Simulation summary

Formula	Case	Functional	Remark	Result
bromine–thallium neutral-atom pair in isolation	lowest electronic state found, head-on collision, vs. center-of-mass energy	scalar-relativistic LDA	not checked against measurements; lacks spin-orbit coupling, which matters here	minimum interatomic separation R_min in a collision at 1 eV 1.897 Å; minimum interatomic separation R_min in a collision at 3 eV 1.831 Å; minimum interatomic separation R_min in a collision at 10 eV 1.679 Å; minimum interatomic separation R_min in a collision at 30 eV 1.467 Å; minimum interatomic separation R_min in a collision at 100 eV 1.195 Å
niobium–antimony neutral-atom pair in isolation	lowest electronic state found, head-on collision, vs. center-of-mass energy	scalar-relativistic r2SCAN	not checked against measurements	minimum interatomic separation R_min in a collision at 1 eV 2.020 Å; minimum interatomic separation R_min in a collision at 3 eV 1.934 Å; minimum interatomic separation R_min in a collision at 10 eV 1.757 Å; minimum interatomic separation R_min in a collision at 30 eV 1.522 Å; minimum interatomic separation R_min in a collision at 100 eV 1.225 Å; minimum interatomic separation R_min in a collision at 300 eV 0.951 Å
an isolated pair of neutral Sr and Zr atoms	lowest electronic state found, head-on collision, by centre-of-mass energy	scalar-relativistic CCSD(T)	not checked against measurements	minimum interatomic separation R_min in a collision at 3 eV 2.085 Å; minimum interatomic separation R_min in a collision at 10 eV 1.780 Å; minimum interatomic separation R_min in a collision at 30 eV 1.491 Å; minimum interatomic separation R_min in a collision at 100 eV 1.182 Å; minimum interatomic separation R_min in a collision at 300 eV 0.911 Å; minimum interatomic separation R_min in a collision at 1000 eV 0.645 Å
lithium–scandium neutral-atom pair in isolation	lowest electronic state found, head-on collision, vs. center-of-mass energy	scalar-relativistic Hartree-Fock	not checked against measurements	minimum interatomic separation R_min in a collision at 1000 eV 0.2519 Å; minimum interatomic separation R_min in a collision at 3000 eV 0.1354 Å
helium–gold neutral-atom pair in isolation	lowest electronic state found, head-on collision, vs. center-of-mass energy	scalar-relativistic MP2	not checked against measurements	minimum interatomic separation R_min in a collision at 1000 eV 0.3051 Å; minimum interatomic separation R_min in a collision at 3000 eV 0.1863 Å
an isolated pair of neutral H and Kr atoms	lowest electronic state found, head-on collision, by centre-of-mass energy	scalar-relativistic ωB97M-V	not checked against measurements	minimum interatomic separation R_min in a collision at 1 eV 1.776 Å; minimum interatomic separation R_min in a collision at 3 eV 1.369 Å; minimum interatomic separation R_min in a collision at 10 eV 0.992 Å; minimum interatomic separation R_min in a collision at 30 eV 0.736 Å; minimum interatomic separation R_min in a collision at 100 eV 0.4932 Å; minimum interatomic separation R_min in a collision at 300 eV 0.3065 Å
boron–xenon neutral-atom pair in isolation	lowest electronic state found, head-on collision, vs. center-of-mass energy	scalar-relativistic ωB97M-V	not checked against measurements	minimum interatomic separation R_min in a collision at 1000 eV 0.4142 Å; minimum interatomic separation R_min in a collision at 3000 eV 0.2592 Å
argon–thallium neutral-atom pair in isolation	lowest electronic state found, head-on collision, vs. center-of-mass energy	scalar-relativistic PBE0	not checked against measurements	minimum interatomic separation R_min in a collision at 300 eV 0.872 Å; minimum interatomic separation R_min in a collision at 1000 eV 0.629 Å; minimum interatomic separation R_min in a collision at 3000 eV 0.4403 Å
sodium–arsenic neutral-atom pair in isolation	lowest electronic state found, head-on collision, vs. center-of-mass energy	scalar-relativistic r2SCAN	not checked against measurements	minimum interatomic separation R_min in a collision at 1 eV 1.992 Å; minimum interatomic separation R_min in a collision at 3 eV 1.797 Å; minimum interatomic separation R_min in a collision at 10 eV 1.472 Å; minimum interatomic separation R_min in a collision at 30 eV 1.159 Å; minimum interatomic separation R_min in a collision at 100 eV 0.885 Å; minimum interatomic separation R_min in a collision at 300 eV 0.671 Å
cobalt–molybdenum neutral-atom pair in isolation	lowest electronic state found, head-on collision, vs. center-of-mass energy	scalar-relativistic CCSD(T)	not checked against measurements	minimum interatomic separation R_min in a collision at 3000 eV 0.4202 Å
an isolated pair of neutral Be and Cu atoms	lowest electronic state found, head-on collision, by centre-of-mass energy	scalar-relativistic PBE0	not checked against measurements	minimum interatomic separation R_min in a collision at 1000 eV 0.2945 Å; minimum interatomic separation R_min in a collision at 3000 eV 0.1791 Å
an isolated pair of neutral Cl and Re atoms	lowest electronic state found, head-on collision, by centre-of-mass energy	scalar-relativistic LDA	not checked against measurements	minimum interatomic separation R_min in a collision at 300 eV 0.824 Å; minimum interatomic separation R_min in a collision at 1000 eV 0.591 Å; minimum interatomic separation R_min in a collision at 3000 eV 0.4185 Å
an isolated pair of neutral Sr and Cd atoms	lowest electronic state found, head-on collision, by centre-of-mass energy	scalar-relativistic CCSD(T)	not checked against measurements	minimum interatomic separation R_min in a collision at 1 eV 2.752 Å; minimum interatomic separation R_min in a collision at 3 eV 2.353 Å; minimum interatomic separation R_min in a collision at 10 eV 1.879 Å; minimum interatomic separation R_min in a collision at 100 eV 1.182 Å; minimum interatomic separation R_min in a collision at 300 eV 0.927 Å; minimum interatomic separation R_min in a collision at 1000 eV 0.684 Å
sulfur–chlorine neutral-atom pair in isolation	lowest electronic state found, head-on collision, vs. center-of-mass energy	scalar-relativistic LDA	not checked against measurements	minimum interatomic separation R_min in a collision at 1 eV 1.509 Å; minimum interatomic separation R_min in a collision at 3 eV 1.456 Å; minimum interatomic separation R_min in a collision at 10 eV 1.337 Å; minimum interatomic separation R_min in a collision at 30 eV 1.168 Å; minimum interatomic separation R_min in a collision at 100 eV 0.930 Å; minimum interatomic separation R_min in a collision at 300 eV 0.663 Å
an isolated pair of neutral Co and Cs atoms	lowest electronic state found, head-on collision, by centre-of-mass energy	scalar-relativistic LDA	not checked against measurements	minimum interatomic separation R_min in a collision at 1000 eV 0.627 Å; minimum interatomic separation R_min in a collision at 3000 eV 0.451 Å
an isolated pair of neutral Mn and Bi atoms	lowest electronic state found, head-on collision, by centre-of-mass energy	scalar-relativistic Hartree-Fock	not checked against measurements; lacks spin-orbit coupling, which matters here	minimum interatomic separation R_min in a collision at 1 eV 2.387 Å; minimum interatomic separation R_min in a collision at 3 eV 2.139 Å; minimum interatomic separation R_min in a collision at 10 eV 1.811 Å; minimum interatomic separation R_min in a collision at 30 eV 1.501 Å; minimum interatomic separation R_min in a collision at 100 eV 1.188 Å; minimum interatomic separation R_min in a collision at 300 eV 0.911 Å
fluorine–rubidium neutral-atom pair in isolation	lowest electronic state found, head-on collision, vs. center-of-mass energy	scalar-relativistic Hartree-Fock	not checked against measurements	minimum interatomic separation R_min in a collision at 1 eV 1.658 Å; minimum interatomic separation R_min in a collision at 3 eV 1.573 Å; minimum interatomic separation R_min in a collision at 10 eV 1.375 Å; minimum interatomic separation R_min in a collision at 30 eV 1.122 Å; minimum interatomic separation R_min in a collision at 100 eV 0.869 Å; minimum interatomic separation R_min in a collision at 300 eV 0.661 Å
vanadium–copper neutral-atom pair in isolation	lowest electronic state found, head-on collision, vs. center-of-mass energy	scalar-relativistic LDA	not checked against measurements	minimum interatomic separation R_min in a collision at 1000 eV 0.517 Å; minimum interatomic separation R_min in a collision at 3000 eV 0.3589 Å
oxygen–sodium neutral-atom pair in isolation	lowest electronic state found, head-on collision, vs. center-of-mass energy	scalar-relativistic r2SCAN	not checked against measurements	minimum interatomic separation R_min in a collision at 1 eV 1.414 Å; minimum interatomic separation R_min in a collision at 3 eV 1.334 Å; minimum interatomic separation R_min in a collision at 10 eV 1.168 Å; minimum interatomic separation R_min in a collision at 30 eV 0.907 Å; minimum interatomic separation R_min in a collision at 100 eV 0.648 Å; minimum interatomic separation R_min in a collision at 300 eV 0.4648 Å
nitrogen–cadmium neutral-atom pair in isolation	lowest electronic state found, head-on collision, vs. center-of-mass energy	scalar-relativistic PBE0	not checked against measurements	minimum interatomic separation R_min in a collision at 1 eV 1.803 Å; minimum interatomic separation R_min in a collision at 3 eV 1.602 Å; minimum interatomic separation R_min in a collision at 10 eV 1.357 Å; minimum interatomic separation R_min in a collision at 30 eV 1.118 Å; minimum interatomic separation R_min in a collision at 100 eV 0.855 Å; minimum interatomic separation R_min in a collision at 300 eV 0.644 Å
aluminum–lead neutral-atom pair in isolation	lowest electronic state found, head-on collision, vs. center-of-mass energy	scalar-relativistic ωB97M-V	not checked against measurements	minimum interatomic separation R_min in a collision at 300 eV 0.826 Å; minimum interatomic separation R_min in a collision at 1000 eV 0.579 Å; minimum interatomic separation R_min in a collision at 3000 eV 0.402 Å
cobalt–copper neutral-atom pair in isolation	lowest electronic state found, head-on collision, vs. center-of-mass energy	scalar-relativistic r2SCAN	not checked against measurements; r2SCAN's free Co atom has a configuration that isn't the lowest in CCSD(T)	minimum interatomic separation R_min in a collision at 1 eV 1.669 Å; minimum interatomic separation R_min in a collision at 3 eV 1.576 Å; minimum interatomic separation R_min in a collision at 10 eV 1.403 Å; minimum interatomic separation R_min in a collision at 30 eV 1.190 Å; minimum interatomic separation R_min in a collision at 100 eV 0.952 Å
an isolated pair of neutral Mg and W atoms	lowest electronic state found, head-on collision, by centre-of-mass energy	scalar-relativistic CCSD(T)	not checked against measurements	minimum interatomic separation R_min in a collision at 300 eV 0.763 Å; minimum interatomic separation R_min in a collision at 1000 eV 0.540 Å; minimum interatomic separation R_min in a collision at 3000 eV 0.3731 Å
manganese–barium neutral-atom pair in isolation	lowest electronic state found, head-on collision, vs. center-of-mass energy	scalar-relativistic ωB97M-V	not checked against measurements	minimum interatomic separation R_min in a collision at 3 eV 1.975 Å; minimum interatomic separation R_min in a collision at 10 eV 1.641 Å; minimum interatomic separation R_min in a collision at 30 eV 1.373 Å; minimum interatomic separation R_min in a collision at 100 eV 1.095 Å; minimum interatomic separation R_min in a collision at 300 eV 0.862 Å; minimum interatomic separation R_min in a collision at 1000 eV 0.620 Å